{"compound": "Σ = 3 (441)/(225)[11̄0] asymmetrical tilt boundary in CsCl-type NiAl", "method": "DFT (PBEsol)", "remark": "not checked against measurements; a lower structure may exist; the cut leaves faces that lie above the crystal's plain ones", "work of separation into two free surfaces [J m-2]": 3.83}
{"compound": "Ir", "space_group": "Fm-3m", "system": "free-standing 0.81 nm diameter [111] nanowire, 24 atoms per repeat, 300 K, current along the wire", "method": "PBEsol + non-self-consistent spin-orbit coupling on rescaled r2SCAN geometries", "remark": "not checked against measurements; functionals differ widely on its moments; the k-mesh may miscount a channel", "ballistic conductance Gb with EF shifted by -0.2 eV [G₀]": 2.60, "ballistic conductance Gb with EF shifted by -0.1 eV [G₀]": 2.56, "ballistic conductance Gb with EF shifted by +0.1 eV [G₀]": 2.20, "ballistic conductance Gb with EF shifted by +0.2 eV [G₀]": 2.72}
{"compound": "InAs (indium arsenide)", "space_group": "F4̄3m", "system": "Y substituting for In at an intrinsic stacking fault (ISF) on (111), charge 0", "method": "r2SCAN (VASP)", "remark": "not checked against measurements", "E_seg at the site nearest the fault plane, negative for binding [eV]": -0.109, "change in the fault energy per 1% of sites (of the In sites, estimated for a dilute random solution) [mJ/m²]": -2.0}
{"compound": "bare TiN(100)", "system": "bis(ethylcyclopentadienyl)ruthenium adsorbed on a full inhibitor layer of HCOOH (bound by HCOOH → CHO2* + ½ H2; 5.6 per nm²), 1.78 nm² cell", "method": "transition-state theory on rev-vdW-DF2//r2SCAN+rVV10", "remark": "not checked against measurements; with estimated vibrations", "Arrhenius activation energy of molecular desorption at 250 °C [eV]": 0.59, "150 °C rate constant for desorption as the intact molecule, as log10(k/s⁻¹)": 11.1, "250 °C rate constant for desorption as the intact molecule, as log10(k/s⁻¹)": 12.5}
{"compound": "amorphous InGaZnO₄ cooled from the melt at 3 K/ps", "system": "Ga atom (with a share of the trapped electrons; neighbours O at 1.84, 1.90 and 1.99 Å; nearest metal In at 2.53 Å; 2.38 Å from the defect) at interstitial H (charge -1; as a hydroxyl; nearest metals Ga at 2.4 Å, Ga at 2.4 Å, Zn at 2.5 Å, In at 3.1 Å and In at 3.2 Å)", "method": "r2SCAN meta-GGA", "remark": "a learned potential made the glass; metals trap two of the electrons, and in HSE06 such forms are almost never as stable as charge +1; includes a lasting rearrangement of the glass", "Δns in the atomic sphere relative to the same atom without the defect": 0.12}
{"compound": "theta-alumina", "system": "aluminum–oxygen divacancy (V_Al–V_O), charge 0, spin 1/2, on the Al site with 4 O at a mean 1.77 Å and the O site with 3 Al at a mean 1.83 Å, about Cs symmetry, nucleus: Al with 6 O at 1.85 to 2.04 Å, 1.89 Å from the atom with the most spin, mean of 2 alike", "method": "HSE06 hybrid DFT", "quadrupole coupling constant CQ(²⁷Al) [MHz]": 3.43, "quadrupole asymmetry parameter": 0.20, "Voronoi spin population of the atom [electrons]": -0.005, "integrated s spin density inside the atomic PAW sphere [electrons]": -0.003, "PAW-sphere p spin population of the atom [electrons]": -0.005}
{"compound": "the gas-phase dissociative electron attachment e⁻ + InCl3(NHMe2) → InCl2(NHMe2) + Cl⁻", "method": "ωB97M-V//ωB97X-D3(BJ)", "remark": "not checked against measurements", "reaction threshold energy from thermochemistry at 0 K [eV]": 0.51}
{"compound": "gas-phase negative ion formation via e⁻ + CoHF → CoH + F⁻", "method": "CCSD(T)//ωB97X-D3(BJ)", "remark": "not checked against measurements; spin-contaminated", "reaction threshold energy from thermochemistry at 0 K [eV]": 1.84}
{"compound": "Mo (molybdenum)", "space_group": "Im3̄m", "system": "substitutional Al on the Mo site at the 1/2⟨111⟩ edge dislocation, Burgers vector 1/2⟨111⟩, line along ⟨112⟩, glide plane (110), one defect per 7.7 Å of line", "method": "DFT (PBEsol)", "bulk value of the shortest Al bond length [Å]": 2.74, "Löwdin charge of Al in the bulk [e]": -0.61}
{"compound": "bare RuAl(110)", "system": "reacted HCOOH (split into CHO2 (on Al and Ru) and H (on Ru)), coverage 1.00 per nm²", "method": "r2SCAN on r2SCAN+rVV10 geometries", "remark": "other products may be lower", "electron work function (EWF) with adsorbate [eV]": 4.80}
{"compound": "ethylenediamine-assisted hydrolysis of the Si–N bond in the silicon nitride cluster model Si(NH₂)₂(OH)-NHSiH₃ in aqueous solution", "system": "3 further explicit waters, etchant at 1 mol/L, associative path", "method": "ωB97M-V/SMD//B3LYP-D4", "remark": "this method missed its lab check", "G_rel of the 3rd intermediate (adduct, T = 25 °C, zero at isolated reactants) [kJ/mol]": 16.6, "ΔG(TS4) vs. separated reactants (Si–N cleavage, 25 °C) [kJ/mol]": 27.4, "Gibbs free energy of the product complex relative to the separated reactants at 25 °C [kJ/mol]": -14.3}
{"compound": "gas-phase dissociative ionization e⁻ + Mo(NtBu)H → Mo(NtBu) + H⁺ + 2 e⁻", "method": "r2SCAN-D4//ωB97X-D3(BJ)", "remark": "not checked against measurements; a ground state's spin is unsure", "reaction threshold energy from thermochemistry at 0 K [eV]": 16.98}
{"compound": "gas-phase reaction ScI → Sc + I", "method": "a collision-limit estimate on r2SCAN-D4//PBE0-D3(BJ)", "remark": "not checked against measurements; a ground state's spin is unsure", "upper limit of log10 k∞ (k∞ in s⁻¹) at 200 °C": -21.3, "upper limit of log10 k∞ (k∞ in s⁻¹) at 300 °C": -14.9, "upper limit of log10 k∞ (k∞ in s⁻¹) at 400 °C": -10.5}
{"compound": "hydroxylated anatase TiO₂(001) at a terminal OH coverage of 4.7 nm⁻²", "system": "C atom (in C4H12N2Ti; bonded to 3 H and N; one of 4 alike) of the adsorbed product of the step O-H* + O-Ti(NMe2)3* → (O)2Ti(NMe2)2* + HNMe2 (earlier: Ti(NMe2)4 binds at O-H and loses NMe2 as HNMe2), coverage 0.78 per nm²", "method": "r2SCAN+rVV10", "remark": "the real surface's full reconstruction is left out; the product may have lower forms", "shortest C–H bond length [Å]": 1.09, "d_max(C–H) [Å]": 1.10, "carbon–nitrogen bond length [Å]": 1.45, "Δz above the uppermost heavy atom of the adsorbate-free surface [Å]": 2.7}
{"compound": "gas-phase dissociative ionization e⁻ + 4-FC6H4NH2 → C6H4F (SMILES Fc1cc[c]cc1) + NH2⁺ + 2 e⁻", "system": "parent molecule: 4-fluoroaniline", "method": "B2GP-PLYP-D3(BJ)//ωB97X-D3(BJ)", "remark": "this method's mean absolute error is over its lab check's limit", "reaction threshold energy from thermochemistry at 0 K [eV]": 15.49}
{"compound": "ZrSiO4", "space_group": "I41/amd", "system": "Sb on Zr's site", "method": "DD-RSH-CAM", "remark": "this method missed its lab check", "trap level Et − Ev (1+/1−) [eV]": 4.03, "trap depth Ec − Et (1+/1−) [eV]": 3.94}